[DFT (r2SCAN)] Ta4Al3GaB4 (Cm): mean bond length at the Al site for 9-fold coordination = 2.704 Å, mean bond length at the Ga site for 9-fold coordination = 2.710 Å